BN [F-43m], Si on B's site next to a vacancy of B, charge 0, spin 1, about Cs symmetry, nucleus: B with 4 N at 1.50 to 1.58 Å, 3.09 Å from the atom with the most spin, mean of 2 alike by r2SCAN on HSE06 geometries (remark: in a test radical the isotropic part was over 25% off the all-electron value) -> ¹¹B Fermi contact term A_iso -8.44 MHz, ¹¹B anisotropic hyperfine constant b (A∥ = a + 2b) 0.94 MHz